Computed values

* sublimation 1/2 Ti2(C3H9NSi)2(C5H4Me)2Cl2(s) → TiC9ClH16NSi(g) (C3H9NSi has SMILES C[Si](C)(C)[N-2]), P-421c phase, molecular solid, 4 formula units in each primitive cell: PBE0-D4//rev-vdW-DF2 (remark: the same calculation in rev-vdW-DF2 missed its lab check on differences between like compounds) magnitude of the static lattice energy (vibrations neglected) 265.3 kJ mol⁻¹, ΔH_sub(298 K) estimated as ΔE_static − 2RT 260.3 kJ mol⁻¹
* OSG network (SiCOH) of composition Si30C10O55H30 with a third as many CH3 groups as silicon atoms, one HF molecule, lowest-energy site in one cell, centered 2.65 Å from the nearest atom of the pristine glass, shortest contact H–O 1.70 Å: rev-vdW-DF2 on r2SCAN+rVV10 geometries (remark: not checked against measurements; the glass is a bond-switching model) E(host + dissolved gas) − E(host) − E(free gas) -0.52 eV
* Σ59 (7-13)[11-2] symmetric tilt grain boundary in diamond-cubic C: r2SCAN meta-GGA site-to-nucleus distance of the largest interstitial site 1.90 Å
* otherwise clean Si(001)-2×1, strained by −1.5% in its plane, reaction H* + H* → H2(g) (recombinative desorption) at neighbouring atoms of two dimers in one row (Si-H and Si-H), 2.29 nm² cell: r2SCAN+rVV10 (remark: this method missed its lab check on barriers; a state with two lone dangling bonds may have a lower, spin-polarized form) activation energy 2.13 eV, reverse activation energy from the adsorbed products 0.31 eV